Computed values

| crystal | symmetry | case | functional | remark | isotropic ²⁹Si hyperfine coupling a [MHz] | axial ²⁹Si hyperfine coupling b (A∥ = a + 2b) [MHz] |
|---|---|---|---|---|---|---|
| diamond cubic Si | Fd-3m | Al on Si's site next to interstitial Fe, charge +1, spin 2, about Cs symmetry, nucleus: Si with 3 Si at 2.35 to 2.40 Å, 1 Al at 2.51 Å and 1 Fe at 2.61 Å, 2.61 Å from the atom with the most spin, mean of 2 alike | PBEsol on HSE06 geometries | the isotropic part lacks core polarization | -6.53 | -2.85 |
| beta-Si3N4 | - | Ti_i, charge +2, spin 1, about S6 symmetry, nucleus: Si with 4 N at 1.72 to 1.78 Å, 3.47 Å from the atom with the most spin, mean of 6 alike | DD-PBE0 on HSE06 geometries | the isotropic part lacks core polarization | -4.70 | -0.47 |